{"formula": "BaIr2Tl5", "sg": "Immm", "xc": "r2SCAN meta-GGA", "unit-cell parameter a [Å]": 4.518, "lattice constant b [Å]": 7.925, "lattice parameter c [Å]": 11.73, "density ρ [g/cm3]": 12.21, "avg. NN distance r_NN [Å]": 2.808, "shortest Ir–neighbor distance in the first coordination shell [Å]": 2.613}